HSE06 run on 2H-AlN, O substitutional on N neighboring a Ti substitutional on Al, charge 0, spin 1, about Cs symmetry, nucleus: Al with 4 N at 1.85 to 1.90 Å, 3.19 Å from the atom with the most spin (remark: the isotropic part lacks core polarization) finished: principal ²⁷Al hyperfine coupling of smallest magnitude = 2.68 MHz, principal ²⁷Al hyperfine coupling of second-largest magnitude = 3.77 MHz, aluminum-27 A-tensor principal value with the largest magnitude = 4.00 MHz
HSE06 run on alpha-Al₂O₃ (#167), Ca substitutional on Al, charge +1, spin 1, about C1 symmetry, nucleus: Al with 6 O at 1.85 to 1.97 Å, 1.87 Å from the atom with the most spin (remark: the isotropic part lacks core polarization) finished: principal ²⁷Al hyperfine coupling of smallest magnitude = -5.22 MHz, principal ²⁷Al hyperfine coupling of second-largest magnitude = -6.13 MHz, aluminum-27 A-tensor principal value with the largest magnitude = -6.50 MHz